Bi2SnSe4 [R-3m] by r²SCANh → volume 29 Å³ per atom
monoclinic GeI2Br2 [#15] by r²SCAN+rVV10 → volume 38 Å³ per atom